First-principles data

Compound  Space group  Case  Functional  Remark  Result
orthorhombic Ga₃Ni₃Zr₂Hf  Amm2, orthorhombic  -  PET-OMat-S (machine-learned potential)  -  transverse speed of sound in a polycrystal 2.616 km/s; elastic Debye temperature 348.0 K
trigonal NiRhRu₄  P3m1, trigonal  (11-20) slab, film 6.7 angstroms in thickness  r²SCAN+rVV10  -  density of states within about 0.2 eV of the Fermi level 1.381 states/eV per atom
cubic InRhNbNa  F-43m, cubic  -  HSE06 hybrid DFT  doubtful  mean electron mass 0.22 m_e
AgCd2AlSe4  I-42m  (100) surface, 15.0 Å film  DFT-LDA  doubtful: it includes the strain energy of another functional's geometry  surface energy 0.7 J/m2
Eu  P63/mmc  (10-11) surface, 11.6 Å film  HSE06 hybrid DFT  -  net moment 7.8 μB/atom
tetragonal AuIrHf₄  P4/mmm, tetragonal  (110) slab, film 6.8 angstroms in thickness  SevenNet-0 (machine-learned potential)  -  surface energy 1.6 J/m2
rhombohedral LaLuO₂  R-3m, rhombohedral  point defect V_O[0], 28 atoms per supercell, pure elements as reference  DFT-LDA  doubtful: it includes the strain energy of another functional's geometry  defect formation energy 6.9 eV
orthorhombic MoW₃S₂Te₆  Pmm2, orthorhombic  -  HSE06 hybrid DFT  -  calculated widest gap near the Fermi level 0.690 eV; calculated gap between filled and empty levels 0.690 eV
cubic ReRb₂Cl₆  Fm-3m, cubic  (111) slab, film 23.0 angstroms in thickness  HSEsol  not the ground state  electron affinity 3.7 eV
orthorhombic Sn₃Cu₄AuLa₂  C222, orthorhombic  point defect Cd_Cu (site 1 of 3), 1 in every 12 substituted  r2SCAN meta-GGA  -  density of states within about 0.4 eV of the Fermi level 0.410 states/eV per atom
PbFCl-type GdOCl  -  -  PBEsol+SOC  -  calculated band gap 2.9 eV
hexagonal MnYC₂  P6₃/mmc, hexagonal  -  r²SCAN+rVV10  -  density of states within about 0.4 eV of the Fermi level 0.332 states/eV per atom; spin polarisation near the Fermi level 10.14 %; largest spin moment on one atom 2.935 μB
SnBiSbTe4  -  neutral Sn-on-Sb antisite in a sheet, 28-atom cell  r2SCAN meta-GGA  doubtful  work function 5.0 eV
tetragonal ZnW₄Ta₅  P4/mmm, tetragonal  (101) slab, film 6.3 angstroms in thickness  HISS  doubtful: it includes the strain energy of another functional's geometry  surface energy 3.8 J/m2
tetragonal Al₃PdSr  I4mm, tetragonal  -  DFT (PBEsol)  -  bulk modulus 74 GPa
monoclinic CuKH₂  C2/m, monoclinic  (110) slab, film 12.5 angstroms in thickness  HSE06 hybrid DFT  -  ionization energy 3.8 eV